Calculated properties

Ca2FeMo3O12 [I41/a], element: Fe by harmonic phonons (r2SCAN+U, with PBEsol+U's Born charges) → root-mean-square displacement of Fe along one axis at 0 K by r2SCAN+U 0.0522 Å, root-mean-square displacement of Fe along one axis at 298 K by r2SCAN+U 0.110 Å
monoclinic Fe₂O₃ [C2/c], element: Fe by harmonic phonons (r2SCAN+U, with PBEsol+U's Born charges) → root-mean-square displacement of Fe along one axis at 0 K by r2SCAN+U 0.0394 Å, root-mean-square displacement of Fe along one axis at 298 K by r2SCAN+U 0.07 Å
cubic Fe₃Al₂Si₃O₁₂ [Ia3̄d], element: Fe by harmonic phonons (r2SCAN+U, with PBEsol+U's Born charges) → root-mean-square displacement of Fe along one axis at 0 K by r2SCAN+U 0.0461 Å, root-mean-square displacement of Fe along one axis at 298 K by r2SCAN+U 0.086 Å